Computed values

PBEsol run on CuAl (Pmmn), on the lattice of AgAl finished: average DOS within approximately ±0.4 eV of the Fermi level = 0.337 states/eV per atom